Simulation summary

trigonal W$_2$SSe$_2$Te (space group P3m1), V$_{Se}$ (q = 0) (site 1 of 2), supercell of 24 atoms; r²SCAN+D3(BJ); computed largest energy gap near the Fermi level: 0.515 eV; computed energy gap between occupied and unoccupied states: 0.515 eV
TaRuNiAl (space group P4mm); GGA-PBEsol; DOS within ~0.2 eV of E$_F$: 0.909 states/eV per atom; ⟨v$_F$⟩: 3.004 10⁵ m/s
rhombohedral TaSeTe (space group R3m), 2D sheet, N = 4 layers; PBE+D3(BJ); cleavage energy E$_{cl}$: 0.65 J/m2
TiNbO4 (space group Imm2), (100) surface, 3.9 Å film; GGA-PBEsol; computed E$_g$: 0.00 eV
rhombohedral ZnGeSn$_2$O$_6$ (space group R3); MACE-MPA-0 (machine-learned potential); bulk modulus B: 136 GPa
rhombohedral Sr$_2$Ir$_3$O$_8$ (space group R$\bar{3}$m); optB86b-vdW (remark: doubtful: the average over energy may be far from the value at the Fermi level itself, and can even change the other way); DOS within ~0.4 eV of E$_F$: 0.463 states/eV per atom
B4AlSb2As3 (space group Imm2); PET-OMAD-S (machine-learned potential); longitudinal acoustic velocity (polycrystalline average): 6.082 km s⁻¹; S-wave velocity of the polycrystalline material: 3.675 km s⁻¹; elastic-constant Debye temperature T$_D$: 471.0 K
tetragonal Sr$_2$ScVO$_6$ (space group I4/m); CHGNet 0.3.0 (machine-learned potential); stiffness matrix element C44: 69.61 GPa; isotropic Poisson ratio (VRH): 0.294; longitudinal acoustic velocity (polycrystalline average): 6.953 km s⁻¹; S-wave velocity of the polycrystalline material: 3.758 km s⁻¹; elastic-constant Debye temperature T$_D$: 536.4 K
ScInAlN3 (space group Imm2), (010) surface, 4.5 Å film; GGA-PBEsol; E$_{vac}$ − E$_{CBM}$: 3.03 eV
(010) orthorhombic Al$_3$AsSb$_2$ surface (space group Imm2), slab thickness = 12.7 Å; PBE+D3; VBM depth below vacuum: 4.84 eV
PbSnI6 (space group R3), sheet, 1 layer; LDA; cleavage energy E$_{cl}$: 0.18 J/m2
rhombohedral RuNiGe$_4$ (space group R$\bar{3}$m); GGA-PBE; atomic volume: 16.9 Å^3/atom
ZnHgSeTe (space group Pmm2), under +0.5% of biaxial strain in the (100) plane ({100} on the underlying tetragonal axes); GGA-PBE; computed energy gap between occupied and unoccupied states: 0.000 eV
SrPt2 (space group Fd-3m), Au substituting for Pt, 1 in 16; GGA-PBE; lattice parameter along the a axis: 7.902 angstrom; average distance from the dopant site to its 6 nearest neighbors: 2.824 angstrom; volumetric strain based on volume per atom: 0.834 %
theta-Al2O3 (space group C2/m), (100) surface, 11.6 Å film; PBE0@PBE; computed smallest direct gap: 6.952 eV [measured: bulk Al2O3 (α (corundum), R-3c): band gap = 9.0 eV (approximate value)]
(110) tetragonal NbWC$_2$ surface (space group P4/mmm), slab thickness = 8.8 Å; GGA-PBE; DOS within ~0.2 eV of E$_F$: 0.528 states/eV per atom